First-principles data

OH-terminated m-HfO2(-111) (terminal OH: 2.3 nm⁻², bridging OH: 2.3 nm⁻²), C atom (bonded to H, 2 C and Hf; one of 10 alike) of intact adsorbed HfCp2Cl2, θ = 0.76 nm⁻² by HSE06 ΔSCF on r²SCAN+rVV10 geometries (remark: not checked against measurements) -> core-level C 1s binding-energy shift (relative to C bonded to H, 2 C and Hf in gaseous HfCp2Cl2) -0.91 eV
amorphous Si3N4 bearing 4.3 NH2 groups and 4.3 NH groups per square nanometer, C atom (bonded to 3 H and N; C-N 1.46 Å) of intact adsorbed Zr(NMe2)4, θ = 0.86 nm⁻² by HSE06 ΔSCF on r²SCAN+rVV10 geometries (remark: not checked against measurements; one small patch, and a learned potential made the glass; the surface is metastable, as it has a lower form; partly dissociated, with a bond stretched by over 18%; a bond of the surface opens) -> core-level C 1s binding-energy shift (relative to C bonded to 3 H and N in gaseous Zr(NMe2)4, a mean over 8 such atoms) -1.79 eV